First-principles data

| compound | symmetry | case | theory | result |
|---|---|---|---|---|
| (100) orthorhombic Ag2GeS3 surface | Imm2, no. 44 | 7.6 Å thick film | WC | electron affinity 4.30 eV |
| triclinic Ru4SeCl9Br2 | P1, no. 1 | middle dopant–dopant configuration | r²SCAN+D3(BJ) | shortest distance between the two Se atoms 5.109 Å |
| orthorhombic Ag4Al3 | Immm, no. 71 | N_i× center, 35-atom supercell, Ag-rich conditions | DFT-PBEsol | defect formation energy 0.25 eV |
| TaTi3Ru4 | Im-3m | - | DFT-r2SCAN | energy of formation -0.74 eV/atom |